DFT results

compound	symmetry	theory	result
CsBa$_{2}$YI$_{8}$	P2/m, #10	r2SCAN+rVV10	calculated minimum direct band gap with spin-orbit coupling 3.16 eV
YSbO$_{4}$	C2/c, #15	DFT-r2SCAN	electron DOS mass m$_{de}$ 0.43 m_0; conduction band effective density of states N$_{c}$ at 300 K 7e+18 per cm³; energy difference between the first and second conduction bands 1.26 eV; hole effective mass 3.7 m_0; valence band DOS mass 4.4 m_0; valence band effective density of states N$_{v}$ at 300 K 2.3e+20 per cm³
cubic spinel CoFe$_{2}$O$_{4}$	-	r2SCAN+U	volume per atom 10.8 Å³ per atom
Y$_{7}$PdBr$_{12}$	R$\bar{3}$, #148	r2SCAN+rVV10 shifted to the HSE06 gap	refractive index for 589 nm light polarised normal to the c axis 1.80; n$_{c}$(589 nm) 1.93
CaLa$_{6}$Se$_{8}$	Fm$\bar{3}$m, #225	r2SCAN+rVV10	V$_{zz}$ at the Ca nucleus 0.00 ×10²¹ V/m²; V$_{zz}$ at the La nucleus -1.38 ×10²¹ V/m²; La quadrupolar asymmetry parameter η$_{Q}$ 0.11; unsigned quadrupole coupling constant (QCC) of La 6.85 MHz; highest pure quadrupole resonance frequency of lanthanum 1.47 MHz
CuAgAuZn	I-4m2	DFT-r2SCAN	average partial charge on copper by Bader partitioning 0.21 e; average partial charge on silver by Bader partitioning -0.05 e; average partial charge on gold by Bader partitioning -0.66 e; average partial charge on zinc by Bader partitioning 0.51 e
Li$_{2}$BeSiS$_{4}$	I$\bar{4}$, #82	DFT-r2SCAN	V$_{zz}$ at the Be nucleus 0.016 ×10²¹ V/m²; Be quadrupolar asymmetry parameter η$_{Q}$ 0.00; unsigned quadrupole coupling constant (QCC) of Be 0.021 MHz; highest pure quadrupole resonance frequency of beryllium 0.010 MHz; V$_{zz}$ at the Si nucleus 0.158 ×10²¹ V/m²; Si quadrupolar asymmetry parameter η$_{Q}$ 0.00
Rb2Li2TiS4	P42/mcm	r2SCAN+rVV10 shifted to the HSE06 gap	refractive index for 589 nm light polarised normal to the c axis 2.11; n$_{c}$(589 nm) 2.10
Mg3Au4Al	P4/mmm	DFT-r2SCAN	ρλ product along the least favorable axis 10.6 ×10⁻¹⁶ Ω m²
Sm$_{2}$Ir$_{3}$Ge$_{5}$	Ibam, #72	DFT-r2SCAN	reflectance at 450 nm 43 %; reflectance at 550 nm 42 %; reflectance at 633 nm 43 %; reflectance at 650 nm 43 %
Nb$_{5}$VSb$_{2}$	P$\bar{4}$m2, #115	DFT-r2SCAN	V$_{zz}$ at the V nucleus -1.71 ×10²¹ V/m²; V quadrupolar asymmetry parameter η$_{Q}$ 0.00; unsigned quadrupole coupling constant (QCC) of V 2.15 MHz; highest pure quadrupole resonance frequency of vanadium 0.461 MHz; V$_{zz}$ at the Sb nucleus 2.78 ×10²¹ V/m²; Sb quadrupolar asymmetry parameter η$_{Q}$ 0.17
HgSn$_{2}$Bi$_{2}$	C2/m, #12	r2SCAN+rVV10	ρλ product along the least favorable axis 12.1 ×10⁻¹⁶ Ω m²
LiVMoF$_{6}$	P$\bar{3}$1c, #163	r2SCAN+U	saturation magnetization 0.67 T
KLiPbCl$_{4}$	P2$_{1}$/m, #11	r2SCAN+rVV10	energy spacing of the two uppermost valence bands 0.00 eV
BaPt$_{2}$Cd$_{4}$	P4$_{2}$/mnm, #136	DFT-r2SCAN	average Bader volume per Ba atom 25.8 Å^3; average Bader volume per Pt atom 26.6 Å^3; average Bader volume per Cd atom 19.9 Å^3
Na$_{6}$GeI$_{8}$	Fm$\bar{3}$m, #225	r2SCAN+rVV10	energy spacing of the two uppermost valence bands 0.58 eV